DFT results

| Formula | Space group | System | Functional | Remark | Result |
|---|---|---|---|---|---|
| Al2GaRu12 | No. 87 | - | PET-OMat-S (machine-learned potential) | - | bulk elastic modulus 247 GPa |
| Ag2Cl3Na | No. 139 | (100) face, film thickness 5.8 Å | HISS | - | CBM depth below vacuum 3.11 eV |
| P2W | No. 36 | Mg replacing W, 1 out of 12 | SOGGA | - | mean density of states in a window of roughly ±0.4 eV centred on EF 0.231 states/eV per atom |
| AsNi2O6Sc | No. 146 | - | GGA-PBEsol | - | cell length a 5.003 Å; lattice constant c 13.73 Å |
| Ag2GaInY4 | No. 166 | (11-20) face, film thickness 7.7 Å | GGA-PBEsol | - | workfunction 3.75 eV |
| BaCu8P4 | No. 2 | - | r²SCAN | - | cell length a 3.841 Å; lattice parameter b 7.422 Å; lattice constant c 7.423 Å |
| AsSc2Se | No. 194 | Bi replacing Sc, dopant: Bi, 6.25% | HSE | - | mean density of states in a window of roughly ±0.4 eV centred on EF 0.361 states/eV per atom |
| Ni3RuSi5V3 | No. 160 | - | GGA-PBEsol | - | mean density of states in a window of roughly ±0.4 eV centred on EF 0.655 states/eV per atom; spin polarization around the Fermi energy -0.17 %; highest spin magnetic moment among all atomic sites 0.139 Bohr magnetons |
| BeCdSe2 | P-4m2 | neutral F interstitial, 32-atom cell, from the pure elements | LDA | doubtful: it includes the strain energy of another functional's geometry | formation enthalpy -2.52 eV |
| Ga3InN4 | No. 25 | neutral missing N atom (next to 2 Ga and 2 In), calculated in a cell of 32 atoms | v2-sregTM | doubtful | net spin magnetic moment per cell 0.109 Bohr magnetons; highest spin magnetic moment among all atomic sites 0.016 Bohr magnetons |
| Hf2Nb2VC5 | R-3m | neutral V vacancy, 40-atom cell, from the pure elements | r²SCAN | - | formation enthalpy 4.89 eV |
| BaIn2Te4 | No. 97 | (100) face, film thickness 16.9 Å | r2SCAN+D3(BJ)-ATM | - | CBM depth below vacuum 4.20 eV |
| F6GaInSn | No. 143 | - | rVV10 | doubtful | lattice constant c 5.025 Å |
| GaIn6N8Sc | No. 6 | - | HSE12s | - | computed widest gap in the density of states around EF 1.428 eV; computed energy of the lowest unoccupied state relative to the highest occupied state 1.428 eV |
| Sr2IrGa2 | C2/m | neutral Ga interstitial, 30-atom cell, from the pure elements | r²SCAN | - | formation enthalpy 0.71 eV |
| NbAu4 | I4/m | (101) surface, 10.5 Å film | r²SCAN | - | mean density of states in a window of roughly ±0.2 eV centred on EF 0.580 states/eV per atom |